PBEsol+DMFT gives VCu2 (Cmcm) a largest lasting moment of a d shell in the paramagnet of 1.386 μB, a largest instantaneous moment of a d shell of 2.347 μB and a mass enhancement of the quasiparticles of 2.501.